Calculated properties

reaction N2H4* → 2 NH2* on Rh(111) precovered with 2.5 Me-amd per nm², 1.57 nm² cell, Me-amd: N,N'-dimethylacetamidinate; RPBE//rev-vdW-DF2 (remark: the clean surface's cell may differ in width); coverage-induced shift of the transition-state energy from its clean-surface value, both relative to the gas phase 0.93 eV
otherwise clean AlN(11-20), reaction H2O(g) + H* → OH* + H2(g) (exchange with a surface group; the molecule's H atom bonds to the surface group's H atom, and the rest of the molecule stays on the surface) at a surface Al atom, 1.07 nm² cell; rev-vdW-DF2//r2SCAN+rVV10 (remark: not checked against measurements; a lower path may exist; the saddle may be that of another motion); E_a (from the adsorbed state) 1.26 eV; energy of the activated complex with the isolated reactants taken as zero -0.71 eV; reverse barrier from the adsorbed products 0.14 eV; maximum rise in energy from any state to a later one on the full reaction and desorption profile 1.34 eV
HfZrO₄ (HZO) (#7), F_O–Al_Zr complex, polar orthorhombic phase, Hf and Zr in alternate (001) planes, charge +1, spin 1/2, on the O site with 2 Hf and 1 Zr at a mean 2.11 Å, about C1 symmetry, nucleus: Zr with 7 O at 2.08 to 2.26 Å, 3.6 Å from the atom with the most spin; HSE06 (remark: a lower, rearranged state exists); quadrupole interaction constant eQV_zz/h for zirconium-91 -16.2 MHz; η_EFG 0.55; site spin magnetisation (Voronoi-cell integration) -0.002 electrons; N_s↑ − N_s↓ in the atom's PAW sphere -0.001 electrons; d-orbital spin population in the atom's PAW sphere -0.001 electrons
the reaction SiCl2I* → SiClI* + Cl* on Si-terminated C49-TiSi2(021) (axes a < c < b); harmonic transition-state theory on rev-vdW-DF2 (remark: this method missed its lab check on barriers; the surface itself rearranges; a bond is so stretched that an adsorbate may be little more than its pieces; further bonds break past the saddle); log₁₀ of the forward rate constant k_f (s⁻¹) at 200 °C 12.4; log₁₀ of the forward rate constant k_f (s⁻¹) at 300 °C 12.4; log₁₀ of the forward rate constant k_f (s⁻¹) at 400 °C 12.4
the gas-phase ion-pair formation e⁻ + NMe3 → NMe2⁺ (rearranged) + CH3⁻ + e⁻, parent molecule: trimethylamine; B2GP-PLYP-D3(BJ)//ωB97X-D3(BJ) (remark: not checked against measurements); thermodynamic energy threshold E_thr at 0 K 8.98 eV
amorphous In-Ga oxide (In:Ga = 1:5), Ga atom (bonded to 6 O; 3.85 Å from the defect) at an O vacancy holding one H (charge +1; as H on metal; the missing O was bonded to 1 In and 2 Ga; nearest metals Ga at 1.7 Å, In at 2.2 Å, Ga at 2.8 Å, Ga at 3.0 Å and Ga at 3.3 Å); HSE06 on r2SCAN geometries (remark: such values missed their lab check; a learned potential made the glass; includes a lasting rearrangement of the glass; the sign means little, as η is near 1); quadrupole interaction constant C_Q of the ⁷¹Ga nucleus -16.9 MHz
clean InP(110) slab, surface In atom (bonded to 2 P, and to N of the adsorbate; 0.7 Å below the adsorbate-free surface's top heavy atom) beside reacted NF3 (split into N (on In and P), 2 × F (on P) and F (on In)), adsorption density 0.68 nm⁻²; PBEsol ΔSCF on r2SCAN+rVV10 geometries (remark: its lab check passed, but had no case like this; its calibration, in a metal, may not carry over; other products may be lower); In 3d5/2 binding energy (referenced to the vacuum level of the adsorbate-free surface, calibrated to one measured line) 449.81 eV
4H-silicon carbide (#186), Zr_C center, 4H polytype, C k site, charge state +1, 1 unpaired electron, Zr relaxed off-site; HSE06 (partly with r2SCAN force constants) + T-matrix (remark: not checked against measurements; the defect's scattering is probably a little low; a charged defect's resonance can depend on the cell's size; leaves out scattering by the defect's spin or reorientation; from a small supercell, whose images affect the defect strongly); first (lowest) phonon-scattering resonance frequency, from phase shifts, whether sharp or broad 4.6 THz
amorphous GaZnO_x (Ga/Zn = 2/1), O atom (bonded to 3 Ga and 1 Zn; to 2 Ga and 2 Zn without the defect; 3.82 Å from the defect) at an O vacancy (charge 0; the missing O was bonded to 2 Ga and 2 Zn; nearest metals Zn at 2.1 Å, Ga at 2.2 Å, Ga at 2.2 Å, Zn at 2.3 Å and Ga at 3.5 Å); LAK on r2SCAN geometries (remark: such values missed their lab check; a learned potential made the glass); ¹⁷O C_Q -2.35 MHz
beta-Ga2O3 (C2/m), Hg on Ga's site, charge +1, spin 1, on the Ga site with 6 O at a mean 2.00 Å, about Cs symmetry; PBEsol on HSE06 geometries; summed spin population Σρ(Ga) 0.01 electrons; summed spin population Σρ(Hg) 0.41 electrons; summed spin population Σρ(O) 1.58 electrons
HfSiO₄ (hafnium orthosilicate) (#141), Cu_Hf center, charge 0, spin 3/2, about Cs symmetry, nucleus: Cu with 6 O at 1.98 to 2.18 Å, part of the defect and with the most spin; PBEsol on HSE06 geometries (remark: transition-metal guests' couplings missed their lab check; a lower, rearranged state exists; the ground state is unsure; much of the isotropic part may be the PAW potential's error; the orbital term is left out, and may be large); ⁶³Cu isotropic hyperfine constant -111 MHz
thermal ALD of Mo5Si3 on Si-terminated Mo5Si3(110) from MoBr4, then SiH2Cl2, doses: 10 Pa for 2 s then 100 Pa for 10 s, with 5 s purges; a mean-field microkinetic model on rev-vdW-DF2 (worse than guessing on published processes) (remark: this model missed its lab check; growth from the precursor alone may be false; some by-products' volatility is assumed; by-products leave only because the model's crowding weakens their binding; self-limited growth, off the film's composition; the outcome rests on a by-product's vapour pressure, which is very unsure); net areal density of Mo atoms added per cycle at 400 °C 1.1 atoms/nm²; net areal density of Si atoms added per cycle at 400 °C 2.3 atoms/nm²